We ran PET-MAD-S 1.6 (machine-learned potential) on HgPbSn4TeSSe4 (space group Cmmm) and found that its atomic volume is 27.6 Å³/atom.
We ran r²SCAN on the Sc<sub>3</sub>TeSe (0 1 0) surface (space group P2<sub>1</sub>/m) (5.8 Å thin film) and found that its average distance from each atom to its closest neighbor is 2.785 angstrom, its distance between the top and bottom atomic planes of the slab is 4.103 angstrom and its min. internuclear distance is 2.700 angstrom.
We ran PBEsol on AlCuIrRu (space group P4mm) and found that its C13 is 211.6 GPa, its C33 is 241.1 GPa, its C44 is 182.9 GPa, its Hill-averaged Poisson ratio is 0.312, its longitudinal acoustic velocity (polycrystalline average) is 5.460 km s⁻¹ and its S-wave velocity of the polycrystalline material is 2.855 km s⁻¹.
We ran r2SCAN+D3(BJ) on chalcopyrite cadmium silicon arsenide (space group I-42d) and found that its calculated largest gap near E<sub>F</sub> is 1.202 eV and its calculated HOMO-LUMO energy gap ΔE<sub>HL</sub> is 1.202 eV. Measurements on it find a band gap of 1.6 eV (chalcopyrite, 298 K).
When strontium replacing bismuth (SrBi) (6-fold site) in pilsenite (Bi<sub>4</sub>Te<sub>3</sub>) (substituted fraction x = 1/16) is calculated with optB88-vdW, the calculated HOMO-LUMO energy gap ΔE<sub>HL</sub> is 0.000 eV.
When iridium replacing vanadium (Ir<sub>V</sub>) in scandium vanadate (space group C2/c) (substituted fraction x = 1/4) is calculated with vdW-DF, the total spin moment m<sub>s</sub> of the cell is 2 μ_B and the maximum local spin moment is 1.005 μ_B.
We ran HSE06 on aluminum replacing tin (AlSn) (next to 3 S and 3 Te) in ordered Pb<sub>2</sub>SnS<sub>1.5</sub>Te<sub>1.5</sub> (space group P3m1) (substituted fraction x = 1/6) and found that its calculated largest gap near E<sub>F</sub> is 0.680 eV and its calculated HOMO-LUMO energy gap ΔE<sub>HL</sub> is 0.000 eV.
When TaVB3 (space group Cmcm) is calculated with PET-MAD-S 1.6 (machine-learned potential) (remark: without LO-TO splitting), the highest phonon wavenumber at q = 0 (without LO–TO splitting) is 828 cm-1.